First-principles data

uncovered (110) face of molybdenum, surface Mo atom (bonded to 10 Mo, and to Cl of the adsorbate; level with the adsorbate-free surface's top heavy atom; one of 6 alike) beside intact adsorbed MoCl5, adsorption density 0.89 nm⁻² / r²SCAN on r²SCAN+rVV10 geometries (remark: may be in another magnetic state; at best metastable, as a reacted form is lower) / initial-state Bader charge of Mo (no core hole): 0.10 e / Bader charge on core-ionised Mo, counting the hole's positive charge: -0.31 e / initial-state Mo 3d5/2 CLS range over like atoms (max − min): 0.19 eV